Simulation summary

Formula	System	Theory	Remark	Result
amorphous In-Ga-Zn-O (In:Ga:Zn = 2:1:3)	In atom (bonded to 5 O; 2.58 Å from the defect) at an O vacancy (charge +2; the missing O was bonded to 2 In and 2 Zn; nearest metals Zn at 1.8 Å, In at 2.6 Å, Zn at 2.6 Å, In at 2.7 Å and In at 3.4 Å)	r2SCAN	not checked against measurements; a learned potential made the glass; includes a lasting rearrangement of the glass; without the cell's charged background, about 0.2 eV higher per unit of positive charge; with the core hole its sign may differ	initial-state In 1s core-level binding energy shift relative to the In average in the defect-free film 0.30 eV; In 1s binding energy shift without final-state effects, relative to the same atom in the absence of the defect -0.23 eV
amorphous Ga-Zn-O with Ga:Zn = 1:5	O atom (neighbours Ga at 1.83 Å (which has 4 O), Zn at 1.92 Å (4 O), Zn at 2.03 Å (4 O), Zn at 2.14 Å (3 O); 2.46 Å from the defect) at an O vacancy (charge 0; the missing O was bonded to 1 Ga and 2 Zn; nearest metals Zn at 1.6 Å, Zn at 1.6 Å, Ga at 2.4 Å, Zn at 2.7 Å and Zn at 2.8 Å), broadening of 1 eV, energy axis shifted so the ZnO peak matches experiment	r2SCAN with a full core hole	such values missed their lab check; a learned potential made the glass	O K-edge absorption onset at a cross section of 0.25 Mb 532.36 eV; centroid energy of the O K-edge absorption spectrum between 528 and 548 eV 538.70 eV; energy of the 1st of 2 peaks in the oxygen K-edge X-ray absorption spectrum 536.6 eV; O K-edge photoabsorption peak location (no. 2 of 2) 543.3 eV
reactant complex of the gas-phase silylation Cu(acac)2 + SiHCl3 → Cu(SiCl3)(acac) + Hacac	doublet; Hacac: acetylacetone (enol), acac: acetylacetonate	r2SCAN-D4//ωB97X-D3(BJ)	not checked against measurements	ΔH(298 K) relative to separated reactants -25.2 kJ mol⁻¹
a Ge dangling bond (backed by three Ge) with added Cl near the interface of HfO2 on Ge(001)	0.4 Å into the Ge from interface 1, the upper (001) face of Ge against HfO2	r2SCAN	one site in one model; the site was built around H, so may be tight; a lower structure may be missing; not checked against measurements	energy gain on capture of a free Cl atom (positive if bound) without change of the charge state 0 2.06 eV; energy required to remove Cl as a free atom with EF at the top of the Ge valence band 1.98 eV; binding energy relative to an isolated Cl atom with the Fermi level at Ge midgap (positive = bound) 1.85 eV; BE relative to gas-phase atomic Cl (EC − EF = 0 in Ge, positive = favorable binding) 1.72 eV